Calculated properties

Calculations on ordered BaIn1.5Al2.5 (#115) with r²SCAN yield an electrons per atom (filled shells, Al 3p) of 2.3 and a band centre from the Fermi level (filled shells, Al 3p) of -3.00 eV.

With r²SCAN, we obtain for Cu2YNaSb2 (#164) an electrons per atom (filled shells, Sb 5p) of 4.2 and a band centre from the Fermi level (filled shells, Sb 5p) of -2.93 eV.

Calculations on Ca3Ba4 (#139) with r²SCAN yield an electrons per atom (filled shells, Ba 5p) of 6.0 and a band centre from the Fermi level (filled shells, Ba 5p) of -14.55 eV.

With r²SCAN, we obtain for CaLa3Rh2 (C2/m) an electrons per atom (filled shells, La 5d) of 2.1, a band centre from the Fermi level (filled shells, La 5d) of -1.84 eV, an electrons per atom (filled shells, La 4f) of 0.2, a band centre from the Fermi level (filled shells, La 4f) of -2.25 eV, an electrons per atom (filled shells, Rh 4d) of 8.4 and a band centre from the Fermi level (filled shells, Rh 4d) of -2.64 eV.

Calculations on GaFe2ScC (#63) with r²SCAN yield an electrons per atom (filled shells, Sc 3d) of 1.8, a band centre from the Fermi level (filled shells, Sc 3d) of -2.43 eV, an electrons per atom (filled shells, Fe 3d) of 6.7, a band centre from the Fermi level (filled shells, Fe 3d) of -2.49 eV, an electrons per atom (filled shells, Ga 4s) of 1.3 and a band centre from the Fermi level (filled shells, Ga 4s) of -7.19 eV.

With r²SCAN, we obtain for W3ZnK4O12 (#2) an electrons per atom (filled shells, K 3p) of 6.0, a band centre from the valence band top (filled shells, K 3p) of -10.99 eV, an electrons per atom (filled shells, Zn 3d) of 9.9, a band centre from the valence band top (filled shells, Zn 3d) of -3.77 eV, an electrons per atom (filled shells, W 5d) of 3.2 and a band centre from the valence band top (filled shells, W 5d) of -3.34 eV.

Calculations on GaCuAg2F6 (#14) with r²SCAN yield an electrons per atom (filled shells, Ga 4p) of 0.6, a band centre from the Fermi level (filled shells, Ga 4p) of -7.87 eV, an electrons per atom (filled shells, F 2p) of 5.6 and a band centre from the Fermi level (filled shells, F 2p) of -6.58 eV.

With r²SCAN, we obtain for Zn4PtCa2Ge3 (#115) an electrons per atom (filled shells, Pt 5d) of 9.3, a band centre from the Fermi level (filled shells, Pt 5d) of -3.06 eV, an electrons per atom (filled shells, Zn 3d) of 10, a band centre from the Fermi level (filled shells, Zn 3d) of -7.64 eV, an electrons per atom (filled shells, Ge 4s) of 1.7 and a band centre from the Fermi level (filled shells, Ge 4s) of -8.84 eV.

With r²SCAN, we obtain for La6Pt5Au (C2/m) an electrons per atom (filled shells, La 5d) of 2.0, a band centre from the Fermi level (filled shells, La 5d) of -2.83 eV, an electrons per atom (filled shells, La 4f) of 0.2, a band centre from the Fermi level (filled shells, La 4f) of -2.58 eV, an electrons per atom (filled shells, Pt 5d) of 9.0 and a band centre from the Fermi level (filled shells, Pt 5d) of -3.47 eV.

Calculations on Mn3Li2F8 (#2) with r2SCAN+U yield an electrons per atom (filled shells, Mn 3d) of 5.1, a band centre from the valence band top (filled shells, Mn 3d) of -1.84 eV, an electrons per atom (filled shells, F 2p) of 5.8 and a band centre from the valence band top (filled shells, F 2p) of -4.47 eV.

Calculations on (NH4)2Cd3(SO4)3(OH)2·2H2O (#36) with r2SCAN+rVV10 yield an electrons per atom (filled shells, S 3p) of 1.2, a band centre from the valence band top (filled shells, S 3p) of -6.06 eV, an electrons per atom (filled shells, O 2p) of 5.0 and a band centre from the valence band top (filled shells, O 2p) of -3.00 eV.

Calculations on Hf2Zr3TiN6 (C2/m) with r²SCAN yield an electrons per atom (filled shells, Hf 5d) of 2.3, a band centre from the Fermi level (filled shells, Hf 5d) of -4.97 eV, an electrons per atom (filled shells, Zr 4d) of 2.5, a band centre from the Fermi level (filled shells, Zr 4d) of -4.26 eV, an electrons per atom (filled shells, Ti 3d) of 2.5 and a band centre from the Fermi level (filled shells, Ti 3d) of -3.39 eV.

With r²SCAN, we obtain for In2RuZr6 (#189) an electrons per atom (filled shells, Zr 4d) of 3.0, a band centre from the Fermi level (filled shells, Zr 4d) of -1.51 eV, an electrons per atom (filled shells, Ru 4d) of 7.3, a band centre from the Fermi level (filled shells, Ru 4d) of -2.74 eV, an electrons per atom (filled shells, In 5s) of 1.2 and a band centre from the Fermi level (filled shells, In 5s) of -5.86 eV.

With r2SCAN+U, we obtain for Co2K3Cl2F5 (#44) an electrons per atom (filled shells, F 2p) of 5.8 and a band centre from the valence band top (filled shells, F 2p) of -3.32 eV.

With r²SCAN, we obtain for ZnCuPdY (#160) an electrons per atom (filled shells, Y 4d) of 2.2, a band centre from the Fermi level (filled shells, Y 4d) of -2.43 eV, an electrons per atom (filled shells, Pd 4d) of 9.4, a band centre from the Fermi level (filled shells, Pd 4d) of -3.45 eV, an electrons per atom (filled shells, Cu 3d) of 9.8 and a band centre from the Fermi level (filled shells, Cu 3d) of -3.29 eV.

With r2SCAN+rVV10, we obtain for Ni2NbTeSe2 (#11) an electrons per atom (filled shells, Ni 3d) of 8.8, a band centre from the Fermi level (filled shells, Ni 3d) of -1.87 eV, an electrons per atom (filled shells, Nb 4d) of 4.3, a band centre from the Fermi level (filled shells, Nb 4d) of -2.94 eV, an electrons per atom (filled shells, Te 5s) of 1.8 and a band centre from the Fermi level (filled shells, Te 5s) of -11.56 eV.

Calculations on ZrKRbF6 (#163) with r²SCAN yield an electrons per atom (filled shells, F 2p) of 5.6 and a band centre from the valence band top (filled shells, F 2p) of -0.79 eV.

With r²SCAN, we obtain for Ag2ScLa2 (#127) an electrons per atom (filled shells, La 5d) of 2.5, a band centre from the Fermi level (filled shells, La 5d) of -1.45 eV, an electrons per atom (filled shells, La 4f) of 0.1, a band centre from the Fermi level (filled shells, La 4f) of -1.38 eV, an electrons per atom (filled shells, Sc 3d) of 1.5 and a band centre from the Fermi level (filled shells, Sc 3d) of -0.75 eV.

Calculations on AgCo4Sc5 (#123) with r²SCAN yield an electrons per atom (filled shells, Sc 3d) of 2.0, a band centre from the Fermi level (filled shells, Sc 3d) of -1.69 eV, an electrons per atom (filled shells, Co 3d) of 7.9, a band centre from the Fermi level (filled shells, Co 3d) of -1.73 eV, an electrons per atom (filled shells, Ag 4d) of 9.8 and a band centre from the Fermi level (filled shells, Ag 4d) of -5.28 eV.

With r²SCAN, we obtain for Y3Au7Ga4 (C2/m) an electrons per atom (filled shells, Y 4d) of 2.1, a band centre from the Fermi level (filled shells, Y 4d) of -2.82 eV, an electrons per atom (filled shells, Au 5d) of 9.6, a band centre from the Fermi level (filled shells, Au 5d) of -5.12 eV, an electrons per atom (filled shells, Ga 4s) of 1.3 and a band centre from the Fermi level (filled shells, Ga 4s) of -6.99 eV.

With r2SCAN+U, we obtain for Sr2CuRhO5 (Cmc21) an electrons per atom (filled shells, Cu 3d) of 9.2, a band centre from the valence band top (filled shells, Cu 3d) of -3.69 eV, an electrons per atom (filled shells, Rh 4d) of 7.1, a band centre from the valence band top (filled shells, Rh 4d) of -3.18 eV, an electrons per atom (filled shells, O 2p) of 5.1 and a band centre from the valence band top (filled shells, O 2p) of -2.89 eV.

With r²SCAN, we obtain for Rh6FeNb (#123) an electrons per atom (filled shells, Nb 4d) of 4.0, a band centre from the Fermi level (filled shells, Nb 4d) of -3.19 eV, an electrons per atom (filled shells, Fe 3d) of 6.4, a band centre from the Fermi level (filled shells, Fe 3d) of -3.73 eV, an electrons per atom (filled shells, Rh 4d) of 8.2 and a band centre from the Fermi level (filled shells, Rh 4d) of -2.89 eV.

Calculations on Hg2RbCs2Br7 (#139) with r2SCAN+rVV10 yield an electrons per atom (filled shells, Br 4p) of 5.6 and a band centre from the valence band top (filled shells, Br 4p) of -1.68 eV.

Calculations on RbP2Po (#11) with r2SCAN+rVV10 yield an electrons per atom (filled shells, Rb 4p) of 6.0, a band centre from the valence band top (filled shells, Rb 4p) of -11.12 eV, an electrons per atom (filled shells, P 3p) of 3.4, a band centre from the valence band top (filled shells, P 3p) of -4.06 eV, an electrons per atom (filled shells, Po 6p) of 4.6 and a band centre from the valence band top (filled shells, Po 6p) of -1.28 eV.

Calculations on CeLaH2Se2 (#187) with r²SCAN yield an electrons per atom (filled shells, H 1s) of 1.1, a band centre from the valence band top (filled shells, H 1s) of -3.38 eV, an electrons per atom (filled shells, Se 4p) of 4.5 and a band centre from the valence band top (filled shells, Se 4p) of -3.04 eV.

Calculations on ReOF3 (#136) with r2SCAN+rVV10 yield an electrons per atom (filled shells, Re 5d) of 4.2, a band centre from the Fermi level (filled shells, Re 5d) of -5.60 eV, an electrons per atom (filled shells, O 2p) of 4.7, a band centre from the Fermi level (filled shells, O 2p) of -5.49 eV, an electrons per atom (filled shells, F 2p) of 5.4 and a band centre from the Fermi level (filled shells, F 2p) of -5.39 eV.

With r²SCAN, we obtain for SrAu9Al3 (C2/m) an electrons per atom (filled shells, Au 5d) of 9.7, a band centre from the Fermi level (filled shells, Au 5d) of -4.89 eV, an electrons per atom (filled shells, Al 3p) of 2.6 and a band centre from the Fermi level (filled shells, Al 3p) of -4.30 eV.

Calculations on AlNi8As2 (#71) with r²SCAN yield an electrons per atom (filled shells, As 4p) of 3.8 and a band centre from the Fermi level (filled shells, As 4p) of -5.59 eV.

Calculations on Zn5Sr2Si3 (#99) with r²SCAN yield an electrons per atom (filled shells, Zn 3d) of 10, a band centre from the Fermi level (filled shells, Zn 3d) of -7.58 eV, an electrons per atom (filled shells, Si 3p) of 4.0 and a band centre from the Fermi level (filled shells, Si 3p) of -2.94 eV.

Calculations on InRhLa (#12) with r²SCAN yield an electrons per atom (filled shells, In 5s) of 1.1, a band centre from the Fermi level (filled shells, In 5s) of -5.75 eV, an electrons per atom (filled shells, In 5p) of 2.1 and a band centre from the Fermi level (filled shells, In 5p) of -2.06 eV.

Calculations on AgPdMg4 (#123) with r²SCAN yield an electrons per atom (filled shells, Pd 4d) of 9.7, a band centre from the Fermi level (filled shells, Pd 4d) of -3.18 eV, an electrons per atom (filled shells, Ag 4d) of 9.9 and a band centre from the Fermi level (filled shells, Ag 4d) of -5.45 eV.

Calculations on SnInTe2 (#166) with r2SCAN+rVV10 yield an electrons per atom (filled shells, Te 5s) of 1.7, a band centre from the Fermi level (filled shells, Te 5s) of -11.52 eV, an electrons per atom (filled shells, Te 5p) of 4.3 and a band centre from the Fermi level (filled shells, Te 5p) of -3.10 eV.